Simulation summary

In experiments on AgGaS2 (I-42d), the formation enthalpy is -302.8 kJ/mol, or -0.7846 eV/atom (298 K, EMF). When chalcopyrite AgGaS2 [I-42d] is calculated with PBEsol, the heat of formation is -0.52 eV atom⁻¹. We ran r²SCAN on SnGe [P21/m] and found that its mean density of states in a window of roughly ±0.4 eV centred on E_F is 0.079 states/eV per atom. When a neutral Si antisite on the Sn site (Si_{Sn}) in ordered Sn0.125Si0.375Ge0.5 [R3m] (pure-element reservoirs, 32-atom supercell) is calculated with PBE, the formation energy E_f is -0.30 eV. We ran revPBE on a 2D slab of ordered SnPtSe3.5S0.5 (remark: doubtful) and found that its electron affinity (EA) is 4.53 eV. We ran HSE06@PBE on a 2D slab of MoSeTe [C2/m] (N = 2 layers) and found that its E_vac − E_VBM is 5.06 eV. We ran PET-OMAD-S+D3(BJ) (machine-learned potential) on rhombohedral Al4C3 (11-20) (8.4 Å thin film) and found that its surface energy is 2.45 J m⁻². When S substituting for P (S_{P}) (site 3 of 6) in Nb4CP3 [P3m1] (dopant: S, 16.7%) is calculated with r²SCAN+D3(BJ)-ATM, the mean density of states in a window of roughly ±0.4 eV centred on E_F is 0.460 states/eV per atom. When YInTeSe [R3m] is calculated with MACE-MPA-0 (machine-learned potential), the heat of formation is -1.17 eV atom⁻¹. We ran PBE on a neutral missing N atom (v_{N}) in Zr3CN [R3c] (30-atom host supercell) and found that its mean density of states in a window of roughly ±0.4 eV centred on E_F is 0.632 states/eV per atom. We ran PBE on ScIn2N3 [Cmc2_1] and found that its volume is 15.5 Å3/atom. When Ta4NbVC4 [C2/m] is calculated with r²SCAN, the length of lattice vector a is 14.83 Å, the b-axis lattice constant is 3.121 Å, the unit cell dimension c is 5.399 Å and the lattice parameter β (conventional cell) is 97.04 °. When Ta2NbGe6 [C222] is calculated with PBEsol, the mean density of states in a window of roughly ±0.4 eV centred on E_F is 0.336 states/eV per atom.